Simulation summary

Ni<sub>2</sub>Pt, film, in (110) orientation,, ~8 Å thick ({100} of the parent cubic lattice), outermost Pt replaced by Au by PBEsol → average nearest-neighbor distance ⟨d<sub>NN</sub>⟩ 2.421 Å, thickness between the outermost atoms 5.930 Å, substituent–host NN distance in the slab 2.646 Å
cesium lead bromide (CsPbBr<sub>3</sub>) in #140, (100) facet, thickness t = 4.2 Å by PBE → average nearest-neighbor distance ⟨d<sub>NN</sub>⟩ 3.080 Å, film thickness (nucleus to nucleus) 2.652 Å, min. internuclear distance 2.895 Å
MoSSe in #6, ultrathin sheet, number of layers: 1 by PBE+D3(BJ) → average nearest-neighbor distance ⟨d<sub>NN</sub>⟩ 2.447 Å, thickness between the outermost atoms 3.245 Å, unit-cell edge length a 3.215 Å
L10 NiPd in P4/mmm, (110) surface, 11.5 Å film by PBE → average nearest-neighbor distance ⟨d<sub>NN</sub>⟩ 2.586 Å, film thickness (nucleus to nucleus) 9.662 Å, min. internuclear distance 2.525 Å
FeB-type hafnium monosilicide(010) surface, thickness t = 9.4 Å by PBEsol → average nearest-neighbor distance ⟨d<sub>NN</sub>⟩ 2.531 Å, film thickness (nucleus to nucleus) 7.661 Å, min. internuclear distance 2.414 Å
zinc-blende CdS in F-43m, (110) surface, 4.2 Å film by PBE → average nearest-neighbor distance ⟨d<sub>NN</sub>⟩ 2.481 Å, film thickness (nucleus to nucleus) 2.441 Å, min. internuclear distance 2.481 Å
MoGeSi in P21/m, (010) surface, 3.4 Å film by PBE → average nearest-neighbor distance ⟨d<sub>NN</sub>⟩ 2.470 Å, film thickness (nucleus to nucleus) 1.968 Å, min. internuclear distance 2.376 Å
D022 InPd<sub>3</sub>(100) surface, thickness t = 6.1 Å by PBEsol → average nearest-neighbor distance ⟨d<sub>NN</sub>⟩ 2.731 Å, film thickness (nucleus to nucleus) 4.095 Å, min. internuclear distance 2.712 Å
Ga<sub>4</sub>Pt(110) surface in #68, thickness t = 7.6 Å by PBEsol → average nearest-neighbor distance ⟨d<sub>NN</sub>⟩ 2.504 Å, film thickness (nucleus to nucleus) 5.768 Å, min. internuclear distance 2.466 Å
Pb<sub>3</sub>SSe<sub>2</sub>SnTe, ultrathin sheet by PBE → average nearest-neighbor distance ⟨d<sub>NN</sub>⟩ 2.816 Å, thickness between the outermost atoms 3.199 Å, unit-cell edge length a 4.403 Å, b 8.831 Å, average distance from S to its 3 nearest neighbors 2.808 Å, average distance from Te to its 3 nearest neighbors 3.140 Å
BiSb<sub>2</sub>ScSe<sub>2</sub>Te<sub>4</sub>, ultrathin sheet by PBE → average nearest-neighbor distance ⟨d<sub>NN</sub>⟩ 2.844 Å, thickness between the outermost atoms 7.144 Å, unit-cell edge length a 4.180 Å, b 7.389 Å, average distance from Bi to its 6 nearest neighbors 3.048 Å, average distance from Sc to its 6 nearest neighbors 2.882 Å
ZnHgSSe in P3m1, (11-20) surface, 6.2 Å film by PBE → average nearest-neighbor distance ⟨d<sub>NN</sub>⟩ 2.387 Å, film thickness (nucleus to nucleus) 4.463 Å, min. internuclear distance 2.271 Å
tantalum ditelluride (TaTe<sub>2</sub>) in #194, ultrathin sheet, layer count 4 by PBE+D3(BJ) → average nearest-neighbor distance ⟨d<sub>NN</sub>⟩ 2.787 Å, thickness between the outermost atoms 23.52 Å, average layer-to-layer distance 6.610 Å
AgCo(11-20) surface in #187, thickness t = 8.1 Å by PBE → average nearest-neighbor distance ⟨d<sub>NN</sub>⟩ 2.478 Å, film thickness (nucleus to nucleus) 7.259 Å, min. internuclear distance 2.236 Å
ordered Zr<sub>0.5</sub>Ti<sub>0.5</sub>O<sub>2</sub>, film, in (100) orientation,, ca. 10 Å thick, outermost oxygen exchanged for selenium by PBEsol → average nearest-neighbor distance ⟨d<sub>NN</sub>⟩ 1.965 Å, thickness between the outermost atoms 11.09 Å, substituent–host NN distance in the slab 2.577 Å
ordered Mo<sub>0.75</sub>W<sub>0.25</sub>S<sub>2</sub>, ultrathin sheet by PBEsol → average nearest-neighbor distance ⟨d<sub>NN</sub>⟩ 2.392 Å, thickness between the outermost atoms 3.122 Å, unit-cell edge length a 6.284 Å, average distance from Mo to its 6 nearest neighbors 2.393 Å, average distance from W to its 6 nearest neighbors 2.393 Å